Calculated properties

amorphous form of InGaZnO$_{4}$, O atom (bonded to 1 In and 2 Ga; 3.37 Å from the defect) at interstitial H (charge -1; as a hydroxyl; nearest metals Zn at 2.2 Å, Ga at 2.2 Å, Ga at 2.6 Å, Zn at 2.8 Å and In at 3.1 Å); r2SCAN (remark: such values missed their lab check; a learned potential made the glass; metals trap two of the electrons, and in HSE06 such forms are almost never as stable as charge +1; includes a lasting rearrangement of the glass); NQCC C_Q for ¹⁷O 4.81 MHz; η (EFG) 0.59
cyclo[CH$_{2}$CH$_{2}$CH$_{2}$CH$_{2}$CH$_{2}$CH]_ads → cyclo[CH$_{2}$CH$_{2}$CH$_{2}$CH$_{2}$CHCH]_ads + H_ads at the ruthenium (0001) surface; RPBE//rev-vdW-DF2; activation energy (E$_{a}$) relative to the adsorbed reactant state 0.40 eV